{"formula": "(0001) NiAs-type AlAs surface", "case": "top layer half a plane of As, then Al", "xc": "r2SCAN", "vacuum work function [eV]": 5.5}
{"formula": "(110) AlHf2Si2 surface", "sg": "Immm", "case": "top layer Si, then 2 Hf", "xc": "r2SCAN", "vacuum work function [eV]": 4.5}